Q: What does BEEF-vdW give for U2Co3Si in P6_3/mmc, no. 194?
A: The density of states within about 0.4 eV of the Fermi level is 1.477 states/eV per atom, the spin polarisation near the Fermi level is 21.23 % and the largest spin moment on one atom is 0.792 μB.

Q: What does DFT (PBEsol) give for Fe3Co2Pt6Ni in Amm2, no. 38?
A: The net magnetic moment is 1.27 μB per atom.

Task: estimate the TM result for Ag5SbO4S in P4/nmm (on the lattice of Ag5SbO4Se).
Answer: density of states within about 0.4 eV of the Fermi level 0.143 states/eV per atom

Task: estimate the MACE-MPA-0 (machine-learned potential) result for NiCo6Ag in P4/mmm, no. 123 (under 9 GPa).
Answer: volume 11.3 Å³ per atom

Task: estimate the DFT (LDA) result for Ti3Sb in Cmcm, no. 63.
Answer: density of states within about 0.2 eV of the Fermi level 1.104 states/eV per atom

Q: What does r²SCAN+D3(BJ) give for NbWMoSe6 in Cm, no. 8 ((010) plane strained biaxially by -2%)?
A: The longest distance from Mo to its first shell of neighbours is 2.531 Å and the strain normal to the (010) plane is 0.735 %.

Q: What does MS-B86bl give for CuAsSe4 in I4_1md, no. 109 (remark: doubtful: it includes the strain energy of another functional's geometry)?
A: The energy relative to the C2/m structure is 151.0 meV/atom.

Task: estimate the GAM result for Pt6Zn3Al2Ga in Cmmm, no. 65 (remark: doubtful: it includes the strain energy of another functional's geometry).
Answer: formation energy -0.70 eV per atom

Task: estimate the DFT (PBEsol) result for Co3PdNi2 in Amm2, no. 38.
Answer: volume 11.2 Å³ per atom

Q: What does hybrid DFT (HSE06) give for Mn7Fe2O6 in C2/m, no. 12 (remark: doubtful: the run may have ended in a false, metastable or unconverged electronic or spin state)?
A: The formation energy is -1.14 eV per atom.

Task: estimate the DFT (LDA) result for PbSiC2 in Pmm2, no. 25 (under 0.5 GPa).
Answer: density of states within about 0.2 eV of the Fermi level 0.325 states/eV per atom

Q: What does HSEsol give for La3Ni2C6 in I4/mmm?
A: The theoretical band gap is 0.00 eV.

Q: What does DFT (PBEsol) give for CoNi2Zn in P4/mmm?
A: The lattice constant a is 2.519 Å, the lattice constant c is 6.894 Å, the density is 9.171 g/cm³ and the mean distance to the nearest neighbour is 2.452 Å.

Task: estimate the DFT (PBEsol) result for VFeCoRh in Pmmm, no. 47.
Answer: Poisson's ratio (Hill average) 0.250, longitudinal speed of sound in a polycrystal 6.756 km/s, transverse speed of sound in a polycrystal 3.899 km/s and elastic Debye temperature 569.4 K

Task: estimate the DFT (PBEsol) result for BiAsSe3 in P21/m.
Answer: formation energy -0.21 eV per atom

Q: What does optPBE-vdW give for LuHBrI in P3m1, no. 156?
A: The mean electron effective mass is 0.88 electron masses.

Task: estimate the DFT (r2SCAN) result for BeAg2F4 in I-42m, no. 121.
Answer: lattice constant a 5.886 Å, lattice constant c 5.550 Å, density 5.194 g/cm³ and mean distance to the nearest neighbour 1.799 Å

Q: What does DFT (PBEsol) give for MgZr6Al in Cmmm (Cmmm order)?
A: The volume is 20.9 Å³ per atom.

Task: estimate the PET-OMat-S (machine-learned potential) result for NbMoCN in P3m1.
Answer: lowest optical phonon at the zone centre (negative if imaginary) 116.8 cm⁻¹

Q: What does PET-OMAD-S (machine-learned potential) give for BeHgZn3Se5 in Imm2, no. 44?
A: The lowest optical phonon at the zone centre (negative if imaginary) is 21.31 cm⁻¹.

Task: estimate the DFT (r2SCAN) result for Rb6O2ClBr in Cmmm.
Answer: mean electron effective mass 0.38 electron masses

Q: What does PBEsol+D3(BJ) give for NaClF in I4/mmm, no. 139 (ε_biax = +1.6% in the (110) plane, all other strains zero)?
A: The hole mass (harmonic mean over directions) is 1.811 m_e.

Task: estimate the r²SCAN+rVV10 result for SnGe6Se3Te4 in R3m (-0.75% biaxial strain in the (0001) plane).
Answer: volume 25.7 Å³ per atom

Q: What does LDA+U give for cobalt niobate (CoNb2O6) in P4_2/mnm, no. 136?
A: The largest spin moment on one atom is 2.650 μB.